Computed values

crystal & symmetry & functional & result \\
\hline
triclinic PdPb$_{2}$CsBr$_{8}$ & P-1 & r2SCAN+rVV10 shifted to the HSE06 gap & refractive index at 589 nm (at 48° from b) 2.60; refractive index at 589 nm (at 56° from c) 2.53; refractive index at 589 nm (at 34° from a) 2.90 \\
Gd3ScO6 & R-3 & DFT (r2SCAN) & mean Bader charge (Gd) 2.12 e; mean Bader charge (Sc) 2.09 e; mean Bader charge (O) -1.41 e \\